Calculated properties

Q: What does G0W0@r²SCAN + r²SCAN relaxation energies give for Pt on Si's site in GeSi3 (P-4m2) (an ordered alloy, on the 1c site with 4 Si neighbours at a mean 2.36 Å) (remark: spin-orbit coupling matters here, and is left out; less sure for a partly filled d or f shell; a charge may not be stable; not converged with the cell's size; not checked against measurements)?
A: The (2+/+) double donor level above the valence band is -0.02 eV.

Task: estimate the HSE06 result for Sn substituting for B in free-standing single-layer h-BN (remark: such values missed their lab check).
Answer: (+/0) donor level above the valence band -0.35 eV, CTL (+1/0) w.r.t. vacuum -6.92 eV, acceptor ionization energy (0/-) 2.55 eV and CTL (0/-1) w.r.t. vacuum -4.02 eV

Q: What does r2SCAN give for silver incorporated on the silicon sublattice (Ag_Si) in 4H-silicon carbide (at the h site of Si, total magnetic moment 1 μ_B for q = -2 and 0 μ_B for q = -3, metastable configuration for q = -3) (remark: this method missed its lab check)?
A: The (2-/3-) triple acceptor level above the valence band is 2.22 eV and the (2-/3-) triple acceptor level below the conduction band is 0.38 eV.

Q: What does DD-r²SCAN give for an iridium interstitial defect (Ir_i) in beta-silicon nitride (charge-state-specific ground-state geometry) (remark: not checked against measurements)?
A: The acceptor ionization energy (0/-) is 4.01 eV, the pressure coefficient of the energy separation from the VBM up to the (0/-1) level is 1 meV/GPa and the d[EC − ε(0/-1)]/dP is 13 meV/GPa.

Q: What does DD-r²SCAN give for carbon incorporated on the oxygen sublattice (C_O) in monoclinic hafnium oxide (at the O site with 3 Hf neighbors (average distance 2.08 Å), spin moment 1 μB in the +5 charge state and 0 μB in the +4 charge state) (remark: it has rearranged away from the named sites; one charge is never the lowest (negative U))?
A: The (5+/4+) transition level above the valence band is 1.81 eV and the (5+/4+) transition level below the conduction band is 4.77 eV.

Q: What does r²SCAN+rVV10 with HSE06 band edges give for a fluorine interstitial defect (F_i) in hexagonal cadmium selenide (remark: a lower state may be missing; spin-orbit coupling matters here, and is left out; a charge may not be stable)?
A: The (+/-) transition level above the valence band is 0.10 eV and the (+/-) transition level below the conduction band is 1.49 eV.

Task: estimate the G0W0@r²SCAN + r²SCAN relaxation energies result for sulfur incorporated on the oxygen sublattice (S_O) in hafnium silicate (HfSiO4) (I4_1/amd, No. 141) (remark: a charge may not be stable; the host's gap may be too narrow; not converged with the cell's size; not checked against measurements).
Answer: (2+/+) double donor level above the valence band 2.15 eV

Task: estimate the r²SCAN+rVV10 with HSE06 band edges result for B on Mo's site in 2H-MoSe2 (P63/mmc) (remark: a charge may not be stable; a lower state may be missing; this method missed its lab check).
Answer: (-/2-) double acceptor level above the valence band 1.10 eV and (-/2-) double acceptor level below the conduction band 0.29 eV